r²SCAN+rVV10 predicts that the reaction GaMe3 → GaMe2* + Me* (dissociative adsorption) on bare Mo(110) facet (in-plane supercell area 1.12 nm²) has a Bader charge of the reacting Ga atom at the transition state of 0.82 e and a Bader charge of the reacting C atom at the transition state of -0.47 e.